First-principles data

β-Ga2O3 in C2/m, Re on Ga's site, charge +3, spin 1/2, on the Ga site with 6 O at a mean 2.00 Å, about Cs symmetry | DD-PBE0 on HSE06 geometries | total net spin on gallium atoms: 0.04 electrons | total net spin on oxygen atoms: 0.21 electrons | total net spin on rhenium atoms: 0.75 electrons
AlCp adsorbed on Al/Cu-terminated η2-CuAl(001) (axes b < c < a) | rev-vdW-DF2 (remark: this method missed its lab check) | formation energy (against AlCp(g)): -1.30 eV | formation energy E_f with respect to solid aluminum and gaseous CH4 and H2: 5.43 eV
copper interstitial close to the amorphous Al2O3/amorphous InGa3Zn2O8 interface, within amorphous InGa3Zn2O8, 1.0 Å off interface 2, attached to 4 O in charge state q = +3, to 2 O in charge state q = +1 | HSE06 (remark: one site in one model; includes a wider rearrangement of the stack; the defect moves or rebonds away from this site; not converged with the cell's size) | U_eff = E(q+1) + E(q−1) − 2E(q) at q = +2: 2.21 eV
bare W(110), C atom (bonded to 3 H and C; one of 3 alike) of intact adsorbed NEt3, coverage 0.88 per nm² | r²SCAN on r²SCAN+rVV10 geometries | Bader charge on C in the ground state: -0.03 e | spread of the C 1s initial-state shifts across like atoms (highest minus lowest): 0.11 eV
gas-phase dissociative electron attachment e⁻ + CoCl2(OMe2) → CoCl(OMe2)⁻ (as loosely held pieces) + Cl | CCSD(T)//ωB97X-D3(BJ) (remark: not checked against measurements) | minimum energy thermochemically required for the reaction at 0 K: 3.57 eV
amorphous As2Se3, one Ar atom, at one cell's lowest site, centred 2.85 Å from the nearest atom of the undisturbed glass, closest contact Ar to As 3.40 Å | rev-vdW-DF2 on r²SCAN+rVV10 geometries (remark: not checked against measurements; a learned potential made the glass) | insertion energy (from the gas phase, negative when bound): -0.03 eV
wurtzite Zn0.67Mg0.33O doped with 4.17% Sr on the cation sites, zero stress, single Zn30Mg16Sr2O48 SQS, lowest-energy unconstrained switching path found, 48 f.u. reversed | LDA (remark: not checked against measurements) | barrier height for polarization switching: 54.7 meV per formula unit
amorphous form of In2O3, In atom (bonded to 5 O and 1 H; to 5 O without the defect; 2.02 Å from the defect) at interstitial H (charge -1; as H on metal; nearest metals In at 1.8 Å, In at 2.0 Å, In at 2.9 Å, In at 3.1 Å and In at 3.1 Å) | r2SCAN (remark: not checked against measurements; a learned potential made the glass; usually not the lowest form at this charge; includes a lasting rearrangement of the glass; without the cell's charged background, about 0.2 eV higher per unit of positive charge; with the core hole its sign may differ) | In 1s binding energy shift in the initial-state approximation, relative to the In mean in the pristine film: -0.29 eV | In 1s binding energy shift in the initial-state approximation, relative to the same atom without the defect: -0.04 eV
gaseous SnH(NMe2), name: (dimethylamido)hydridotin | binary-encounter-Bethe (BEB) theory on G0W0 levels//ωB97X-D3(BJ) (remark: not checked against measurements) | E(σ_max) for electron-impact ionization: 64 eV
Si–Ge bond cleavage in SiH2(GeH3)-GeH3 (a cluster model of SiGe) by HF in aqueous solution, 1 further explicit water, etchant at 1 mol/L, associative path | ωB97M-V/C-PCM//B3LYP-D4 (remark: this method missed its lab check) | ΔG of the reactant complex vs. separated reactants (25 °C): 38.2 kJ mol⁻¹ | free energy ΔG of the reaction intermediate referenced to infinitely separated reactants (adduct, 25 °C): 158.2 kJ mol⁻¹ | ΔG‡ of the second TS (Si–Ge scission with H transfer, 25 °C) measured from the separated reactants: 161.7 kJ mol⁻¹
Pt at an Ru site in a-Ru72B28, average over sites | r2SCAN (remark: not checked against measurements; a learned potential made the glass; sites were chosen for an easy hop of the host's atom) | energy barrier for hopping into an adjacent Ru vacancy: 0.61 eV
originally bare GaN(10-10) in which 6.1 N per nm² were replaced by 3 F apiece, reaction N(surface) + 3/2 F2(g) → 3 F(surface) + 1/2 N2(g), surface unit cell of 0.99 nm² | HSE06//r²SCAN+rVV10 (remark: not checked against measurements; a rebuilt layer, which a real surface needn't reach) | average reaction energy from zero to this coverage: -10.44 eV
interstitial Sn atom in phosphosilicate glass with P/Si ratio 1/8, net charge 0, mean of the cells | r2SCAN (remark: the glass is a bond-switching model) | Q_Bader(Sn) at the initial minimum of the migration path: 1.48 e | total spin moment at the initial state (IS) of the hop: 0.0 μ_B | nearest-neighbour distance of Sn in the initial state of migration: 2.03 Å | lattice strain energy of the amorphous network before the migration jump: 6.65 eV
single Ir impurity in carbon-doped silicon oxide (SiCOH) with 25% CH2 bridging, midgap Fermi level | DD-PBE0 on r²SCAN geometries (remark: not checked against measurements; the glass is a bond-switching model; this method may prefer other sites) | minimum-energy charge state q: 0.00 e
Si2H6 adsorbed on Si-terminated tetragonal MoSi2(112) precovered with 2.4 (CH3)3CN per nm², 1.65 nm² cell | r²SCAN+rVV10//rev-vdW-DF2 (remark: the same calculation in rev-vdW-DF2 missed its lab check on clean surfaces; the clean surface's cell may differ in width) | ΔE_ads relative to the clean surface (positive = weaker adsorption): 0.04 eV
gas-phase ion-pair formation e⁻ + Hf(OMe)4(thf) → Hf(OMe)3(thf)⁺ + OCH3⁻ + e⁻, thf: tetrahydrofuran | r²SCAN-D4//ωB97X-D3(BJ) (remark: not checked against measurements) | minimum energy thermochemically required for the reaction at 0 K: 7.40 eV
gaseous Ga(OAc), name: (acetato)gallium | binary-encounter-Bethe (BEB) theory on G0W0 levels//ωB97X-D3(BJ) (remark: not checked against measurements) | total ionization cross section at an incident electron energy of 70 eV: 11.0 Å² | total ionization cross section at an incident electron energy of 100 eV: 11.1 Å² | total ionization cross section at an incident electron energy of 200 eV: 9.33 Å² | total ionization cross section at an incident electron energy of 500 eV: 5.88 Å² | total ionization cross section at an incident electron energy of 1000 eV: 3.71 Å²
a-In-Ga-O (cation ratio In:Ga = 1:1), O atom (neighbours Ga at 1.88 Å (which has 4 O), Ga at 1.98 Å (5 O), In at 2.20 Å (5 O), In at 2.61 Å (5 O); 2.25 Å from the defect) at an O vacancy (charge 0; the missing O was bonded to 3 In and 1 Ga; nearest metals In at 1.7 Å, In at 2.0 Å, In at 2.4 Å, Ga at 2.4 Å and Ga at 3.4 Å), spectrum broadened by 1 eV, photon energies calibrated using the experimental ZnO peak | LAK with a full core hole on r²SCAN geometries (remark: not checked against measurements; a learned potential made the glass) | peak absorption cross section at the oxygen K edge (1st peak out of 3): 0.84 Mb | O K-edge absorption cross section at the 2nd of 3 peaks: 0.97 Mb | O K-edge XAS peak height (absolute cross section, 3rd of 3 peaks): 0.33 Mb
anatase TiO2 co-doped with 1 In on Ti and 1 Cl on O sites per 16 formula units, lowest in energy of the configurations tested, no applied stress, space group Pm | r²SCAN+rVV10 (remark: not checked against measurements) | CN_eff(In): 5.2 | max. In displacement from ideal site: 0.07 Å | max. O displacement from ideal site: 0.36 Å | max. Cl displacement from ideal site: 0.80 Å
amorphous mixed oxide of indium, gallium and zinc in the atomic proportions 2:1:2, O atom (bonded to 3 In and 1 Zn; to 2 In, 1 Ga and 1 Zn without the defect; 2.14 Å from the defect) at an O vacancy holding one H (charge +1; as H on metal; the missing O was bonded to 3 In and 1 Zn; nearest metals In at 1.8 Å, Zn at 2.0 Å, In at 2.2 Å, Ga at 3.5 Å and Zn at 3.7 Å) | HSE06 on r²SCAN geometries (remark: such values missed their lab check; a learned potential made the glass; includes a lasting rearrangement of the glass) | ¹⁷O quadrupole coupling constant (C_Q): 2.20 MHz
amorphous In-Ga-Zn oxide (In:Ga:Zn = 3:1:1), Ga atom (neighbours O at 1.86, 1.96, 1.97 and 2.31 Å; H at 1.55 Å; nearest metal Zn at 2.84 Å; 1.55 Å from the defect) at an O vacancy holding two H (charge 0; as two H on metals; the missing O was bonded to 1 In and 2 Ga; nearest metals Ga at 2.0 Å, Ga at 2.2 Å, In at 2.7 Å, In at 3.4 Å and In at 3.6 Å) | LAK ΔSCF on r²SCAN geometries (remark: not checked against measurements; a learned potential made the glass) | Ga 2p core-level binding energy shift relative to the Ga average in the defect-free film: -0.07 eV
anatase cell of 16 TiO2 units with 2 In and 1 Mo occupying Ti positions, most stable of the configurations tested, unstressed, C2 space group, axes in the ideal anatase setting with a ≤ b | r²SCAN+rVV10 (remark: not checked against measurements; functionals disagree on whether it's polar; the cell is polar, so this may be a frozen ferroelectric's response; includes local shifts around the defects) | P_ion (formal charges): 1.5 μC/cm2
adsorbate-free Al (111) facet, O atom (bonded to C, and to Al of the surface; one of 2 alike) of intact adsorbed CO2, surface concentration Γ = 0.91 nm⁻² | r²SCAN on r²SCAN+rVV10 geometries (remark: at best metastable, as a reacted form is lower) | Bader charge on O in the ground state: -1.37 e | Bader atomic charge q(O) in the core-hole final state, hole charge counted: -0.85 e | increase in the adsorbate's Bader electron population with the core hole (an overestimate of the charge transfer): 0.79
a-In-Ga-O (cation ratio In:Ga = 2:1), O atom (bonded to 2 In and 2 Ga; 3.50 Å from the defect) at interstitial H (charge -1; as a hydroxyl; nearest metals Ga at 2.5 Å, In at 2.7 Å, In at 2.8 Å, In at 3.0 Å and In at 3.1 Å) | LAK on r²SCAN geometries (remark: such values missed their lab check; a learned potential made the glass; it may ionize in a larger cell; metals trap two of the electrons, and in HSE06 such forms are almost never as stable as charge +1; includes a lasting rearrangement of the glass) | ¹⁷O quadrupole coupling constant (C_Q): -2.11 MHz
gaseous InHCl2, name: dichlorohydridoindium | binary-encounter-Bethe (BEB) theory on Hartree-Fock orbitals with an ωB97M-V threshold (remark: this method missed its lab check) | peak electron-impact TICS: 10.2 Å²
the aqueous cleavage of the Si-O bond of SiF3-OSi(OH)3 (a cluster model of SiO2) by OH⁻, 4 further explicit waters, etchant at 1 mol/L, associative path | PBE0-D3(BJ)/SMD//B3LYP-D4 (remark: this method missed its lab check; the change with temperature is unreliable) | base-10 logarithm of the per-bond Eyring rate in s⁻¹ at 80 °C and an etchant concentration of 1 mol L⁻¹: 2.9
diamond cubic Si in Fd-3m, W on Si's site, charge -1, spin 1/2, about D2d symmetry, nucleus: Si with 4 Si at 2.35 to 2.36 Å, 4.52 Å from the atom with the most spin, mean of 8 alike | DD-PBE0 on HSE06 geometries (remark: the isotropic part lacks core polarization) | ²⁹Si a_iso: 1.54 MHz | axial component b of the ²⁹Si hyperfine tensor (A∥ = a + 2b): -0.20 MHz
Sc,H-codoped t-ZrO2 (P42/nmc) with 6.25% Sc on the cation sublattice and 3.12% H on the anion sublattice, fully relaxed, single Zr30Sc2O62H2 SQS | r²SCAN+rVV10 | CN_eff(Sc): 6.5 | mean bond length of scandium atoms: 2.138 Å | CN_eff(Zr): 6.7 | mean bond length of zirconium atoms: 2.154 Å | CN_eff(O): 3.4 | mean bond length of oxygen atoms: 2.154 Å
amorphous mixed oxide of indium, gallium and zinc in the atomic proportions 1:4:1, Ga atom (bonded to 4 O; 4.00 Å from the defect) at an O vacancy with one H 2.5 Å away (charge +1; as H on metal; the missing O was bonded to 3 Ga; the metals nearest to the vacant site are Ga at 1.8 Å, Ga at 2.2 Å, Ga at 2.3 Å, Zn at 2.8 Å and Ga at 3.1 Å) | HSE06 on r²SCAN geometries (remark: such values missed their lab check; a learned potential made the glass) | ⁷¹Ga quadrupolar coupling constant C_Q: 16.3 MHz
rhombohedral AlLaO3, antimony substitutional on aluminum, total spin moment of 0 μB in the +2 charge state and 1 μB in the +1 charge state | DD-r²SCAN (remark: one charge is never the lowest (negative U); such values missed their lab check) | Franck–Condon shift dFC in charge state +2, from the geometry of charge state +1: 1.73 eV | Huang–Rhys factor for lattice relaxation after the charge-state change +1 → +2, evaluated in charge state +2: 24 | effective mode energy in charge state +2, one-dimensional +2/+1 configuration coordinate: 70 meV | effective mode energy in charge state +1, one-dimensional +2/+1 configuration coordinate: 66 meV | emission bandwidth at 0 K for hole capture by a center of charge +1: 0.78 eV
Mo(N(CH3)2)4·N2H4 reactant complex preceding gas-phase protolysis to Mo(N(CH3)2)3(NH2NH) + HN(CH3)2, S = 0 | PBE0-D3(BJ)//ωB97X-D3(BJ) (remark: not checked against measurements) | enthalpy relative to the separated reactants at 298 K: -15.0 kJ mol⁻¹
ferroelectric orthorhombic HfO2, complex formed by a tantalum substitutional on hafnium and a zirconium substitutional on hafnium, charge -1, spin 1, about C1 symmetry, nucleus: Ta with 7 O at 2.12 to 2.30 Å, part of the defect and with the most spin | r²SCAN on HSE06 geometries (remark: transition-metal guests' couplings missed their lab check; the electron may be partly the host's own; the orbital term is left out, and may be large; the isotropic part lacks core polarization; in a test radical the isotropic part was over 25% off the all-electron value) | ¹⁸¹Ta anisotropic hyperfine parameter b (A∥ = a + 2b): 12.7 MHz